DFT results

Q: What does PBEsol give for a (1 0 0)-oriented surface of tetragonal Fe2NiGa [I4/mmm, tetragonal] (5.2 Å film)?
A: The net magnetization is 1.33 μ_B/atom.

Q: What does r²SCAN give for a (10-10)-oriented surface of hexagonal trinickel aluminide (Ni3Al) [P63/mmc, hexagonal] (8.7 Å film)?
A: The net magnetization is 0.24 μ_B/atom.

Task: estimate the r²SCAN result for orthorhombic ZrNbFe2Co2 [Imm2, orthorhombic] (remark: doubtful).
Answer: net magnetization 0.79 μ_B/atom

Q: What does HSE06 give for monoclinic gadolinium pyrogermanate (Gd2Ge2O7) [C2/m, monoclinic]?
A: The net magnetization is 1.27 μ_B/atom.

Q: What does HSE06 give for SrCaNi4F12 [C2/m]?
A: The net magnetization is 0.44 μ_B/atom.

Q: What does PBEsol give for orthorhombic Pt4NiAlCo4 [Cmmm, orthorhombic]?
A: The net magnetization is 0.85 μ_B/atom.

Q: What does r²SCAN give for a (0 0 1)-oriented surface of monoclinic NiCu [C2/m, monoclinic] (17.0 Å film)?
A: The net magnetization is 0.23 μ_B/atom.

Task: estimate the r²SCAN result for orthorhombic VSnS3Se [Ima2, orthorhombic].
Answer: net magnetization 0.19 μ_B/atom

Task: estimate the r²SCAN result for VFe2Sn3 [Cmmm].
Answer: net magnetization 1.04 μ_B/atom

Task: estimate the HSE06 result for Heusler ErPd2In.
Answer: net magnetization 0.79 μ_B/atom

Task: estimate the PBEsol result for a (1 0 0)-oriented surface of monoclinic Mn2Fe3 [C2/m, monoclinic] (11.5 Å film).
Answer: net magnetization 1.90 μ_B/atom

Q: What does r²SCAN give for tetragonal CuCo3Al2 [P4/mmm, tetragonal]?
A: The net magnetization is 0.29 μ_B/atom.

Q: What does PBEsol give for monoclinic Ni10HgAu [C2/m, monoclinic]?
A: The net magnetization is 0.42 μ_B/atom.

Q: What does PBEsol give for a (010) thin film of Co2Ni3As2 (about 11 Å thick (on the ordered crystal's own axes))?
A: The net magnetization is 0.28 μ_B/atom.

Task: estimate the HSE06 result for monoclinic CsTiSe2 [C2/c, monoclinic].
Answer: net magnetization 0.25 μ_B/atom

Q: What does PBEsol give for orthorhombic ZrFeOs2B2 [Cmmm, orthorhombic]?
A: The net magnetization is 0.22 μ_B/atom.

Task: estimate the HSE06 result for the (001) surface of TiVO4 [C2/m] (18.5 Å film).
Answer: net magnetization 0.17 μ_B/atom

Q: What does HSE06 give for monoclinic RhAg2F8 [C2/m, monoclinic]?
A: The net magnetization is 0.27 μ_B/atom.

Task: estimate the PBEsol result for a (0 1 0)-oriented surface of orthorhombic Ti5TaCo6 [Cmmm, orthorhombic] (12.5 Å film).
Answer: net magnetization 0.20 μ_B/atom

Task: estimate the r²SCAN result for TiNi3Al4 [I4/mmm].
Answer: net magnetization 0.19 μ_B/atom

Q: What does PBEsol give for monoclinic Rh4Ni [C2/m, monoclinic]?
A: The net magnetization is 0.12 μ_B/atom.

Q: What does PBEsol+SOC give for tetragonal FePt2Ga [I4/mmm, tetragonal]?
A: The net magnetization is 0.82 μ_B/atom.

Q: What does HSE06 give for a (1 0 0)-oriented surface of tetragonal BaLaNiRuO6 [I-4, tetragonal] (11.1 Å film) (remark: doubtful: two programs disagree under PBEsol)?
A: The net magnetization is 0.50 μ_B/atom.

Q: What does PBEsol give for a (11-20)-oriented surface of rhombohedral Co2AgCu [R3m, rhombohedral] (6.5 Å film)?
A: The net magnetization is 0.87 μ_B/atom.

Q: What does PBEsol give for a (11-20)-oriented surface of rhombohedral RhNiCu2 [R-3m, rhombohedral] (3.9 Å film)?
A: The net magnetization is 0.25 μ_B/atom.

Q: What does PBEsol give for a (0 1 0)-oriented surface of orthorhombic Mn3Ga2Al [Cmmm, orthorhombic] (11.4 Å film)?
A: The net magnetization is 1.25 μ_B/atom.

Q: What does HSE06 give for monoclinic Rh5PtNi2 [Cm, monoclinic]?
A: The net magnetization is 0.61 μ_B/atom.

Q: What does HSE06 give for tetragonal Co4Pt5Cu [P4/mmm, tetragonal]?
A: The net magnetization is 1.02 μ_B/atom.

Q: What does TM give for a sheet of VOBr2 [Immm] (1 layer)?
A: The net magnetization is 0.25 μ_B/atom.

Q: What does r2SCAN+rVV10 give for a two-dimensional (2D) nanosheet of triclinic NiV2F12 [P-1, triclinic] (2 layers)?
A: The net magnetization is 0.13 μ_B/atom.

Q: What does rVV10 give for orthorhombic Mo2VSnS8 [Imm2, orthorhombic]?
A: The net magnetization is 0.09 μ_B/atom.

Task: estimate the HSE06 result for a (100) film of BaRuZnP (about 8 Å thick (on the ordered crystal's own axes), with Fe for the outermost Ru).
Answer: net magnetization 0.28 μ_B/atom